DFT results

Tl3YPu2Se6 (C2/m, monoclinic)
functional: r2SCAN+rVV10 shifted to the HSE06 gap
refractive index n (λ → ∞): 2.64
electronic contribution to the dielectric constant: 6.99
real refractive index (589 nm): 2.95
Δn(λ → ∞): 0.037
birefringence (λ = 589 nm): 0.185
direct absorption edge (α = 1 μm⁻¹): 2.10 eV

MnSb4SeS6 (C2/m, monoclinic)
functional: r2SCAN+rVV10
elastic modulus c44: 9.2 GPa
elastic modulus c55: 12.6 GPa
elastic modulus c66: 44.0 GPa
elastic modulus c15: -2.1 GPa
elastic modulus c25: 0.0 GPa
elastic modulus c35: -1.2 GPa

PbCd2ZnF8 (P2/m, monoclinic)
functional: DFT (r2SCAN)
3d orbital population per Zn atom (occupied states): 10
occupied Zn 3d band center relative to the valence band maximum: -3.40 eV
2p orbital population per F atom (occupied states): 5.7
occupied F 2p band center relative to the valence band maximum: -2.92 eV

ordered Ta1.5Nb0.5GeC (P3m1, trigonal)
functional: DFT (r2SCAN)
unscreened intraband plasma energy: 4.64 eV
minimum unscreened ħω_p over polarizations: 4.51 eV
ħω of the lowest plasmon: 21.40 eV
−Re(ε)/Im(ε) at a wavelength of 633 nm: 0.03
αs (opaque sample): 43 %
luminous transmittance of a 10 nm thick film: 24 %